Simulation summary

rearranged form of amorphous SiO2 with OH, recoil ejection of H from the surface, PKA: outermost H with 1 H–O bond to the surface, E_PKA = 7.065 eV, direction: outward normal, cell: 1.45 nm², temperature: 0 K, one trajectory / r²SCAN molecular dynamics (remark: a learned potential made the glass) / gain in potential energy (at 1.51 fs) 1.23 eV / gain in potential energy (at 3.28 fs) 3.43 eV / gain in potential energy (at 6.06 fs) 4.92 eV / gain in potential energy (at 11.09 fs) 5.41 eV / gain in potential energy (at 18.79 fs) 5.63 eV
initially bare Si(100), with buckled dimers (p(2×2)), after adding 13.5 F per nm², one impact of a neutral 25 eV Ar atom, incident along the normal, aimed at a point 0.1 Å from the middle of the widest gap between the top atoms, on a line that passes 1.44 Å from F 0.5 Å below the top and 0.89 Å from Si 3.5 Å below the top, slab at 0 K, depths below the host's highest atom, negative above it / r²SCAN molecular dynamics (remark: one trajectory, not a mean) / gain in potential energy (at 1.2 fs) -0.02 eV / gain in potential energy (at 7.1 fs) 0.00 eV / gain in potential energy (at 13 fs) 0.24 eV / gain in potential energy (at 19 fs) 1.28 eV / gain in potential energy (at 25.2 fs) 3.52 eV / gain in potential energy (at 31.9 fs) 3.31 eV
hydroxylated monoclinic HfO2(001), with 7.6 bridging OH per nm², recoil ejection of OH from the surface, COM kick to OH along the outward normal, E_recoil = 7.952 eV, 2 O-Hf bonds to slab, group's O at depth 0.51 Å from topmost atom, A_cell = 1.06 nm², T = 0 K, one run / r²SCAN molecular dynamics / gain in potential energy (at 5.79 fs) 1.05 eV / gain in potential energy (at 12.15 fs) 2.58 eV / gain in potential energy (at 19.34 fs) 3.72 eV / gain in potential energy (at 26.09 fs) 4.47 eV / gain in potential energy (at 35.02 fs) 5.15 eV / gain in potential energy (at 45.38 fs) 5.53 eV
(0001) facet of a graphite crystal, one impact of a neutral 14 eV Ar atom, θi = 45° from the normal, impact parameters b1 = 1.42 Å and b2 = 0.43 Å (both top-layer C), Ts = 0 K, depth = 0 at the topmost host atom, negative above / r²SCAN molecular dynamics (remark: one trajectory, not a mean) / gain in potential energy (at 47.4 fs) 4.82 eV / gain in potential energy (at 59.7 fs) 4.75 eV / gain in potential energy (at 71.8 fs) 4.40 eV / gain in potential energy (at 83.9 fs) 4.10 eV / gain in potential energy (at 107.9 fs) 4.68 eV / gain in potential energy (at 119.9 fs) 4.44 eV